{"compound": "NbVRu", "space_group": "Cm", "method": "MACE-MPA-0 (machine-learned potential)", "highest zone-centre vibration of the computed cell [cm⁻¹]": 288.7, "energy of mixing from V2Ru and Nb2Ru in the I4/mmm structure [meV/atom]": 27.29}
{"compound": "La₂YC₃O₉F₃", "space_group": "Amm2", "method": "PBEsol", "highest zone-centre vibration of the computed cell [cm⁻¹]": 1459}
{"compound": "Pd₃PtAl₈", "space_group": "Pm3̄m", "method": "EAM (force field)", "highest zone-centre vibration of the computed cell [cm⁻¹]": 275.4, "energy of mixing from PdAl2 and PtAl2 in the Fm-3m structure [meV/atom]": 12.51}
{"compound": "CaMg₃Si₂", "space_group": "Pn3̄m", "method": "r2SCAN", "highest zone-centre vibration of the computed cell [cm⁻¹]": 336.8, "energy of mixing from Mg2Si and Ca2Si in the Fm-3m structure [meV/atom]": 77.69}
{"compound": "B4 MgS", "method": "AM05", "highest zone-centre vibration of the computed cell [cm⁻¹]": 345.0}
{"compound": "IrSn", "space_group": "Pnma", "system": "constrained to the IrGe lattice", "method": "PET-OMat-S (machine-learned potential)", "highest zone-centre vibration of the computed cell [cm⁻¹]": 273.9}
{"compound": "W2Mo2Se7S", "space_group": "P1", "method": "rVV10", "highest zone-centre vibration of the computed cell [cm⁻¹]": 363.8, "energy of mixing from WMoSe4 and WMoS4 in the Cm structure [meV/atom]": -0.005}
{"compound": "Ga₅N₄P", "space_group": "Imm2", "method": "PET-OMat-S (machine-learned potential)", "highest zone-centre vibration of the computed cell [cm⁻¹]": 612.2}
{"compound": "Ba₂CuO₂Cl", "space_group": "R3̄m", "method": "r2SCAN", "highest zone-centre vibration of the computed cell [cm⁻¹]": 646.2}
{"compound": "Zn2AlGa3O8", "space_group": "R-3m", "method": "r2SCAN+D4", "highest zone-centre vibration of the computed cell [cm⁻¹]": 732.3, "energy of mixing from ZnGa2O4 and ZnAl2O4 in the Fd-3m structure [meV/atom]": 5.614}
{"compound": "La₃Au₃SbP₂H₃", "space_group": "R3", "method": "SevenNet-0+D3(BJ) (machine-learned potential)", "highest zone-centre vibration of the computed cell [cm⁻¹]": 1217}
{"compound": "Pb₄CdHgS₄Se₂", "space_group": "P1", "method": "r2SCAN", "highest zone-centre vibration of the computed cell [cm⁻¹]": 263.0, "energy of mixing from Pb2CdS2Se and Pb2HgS2Se in the Cm structure [meV/atom]": 0.202}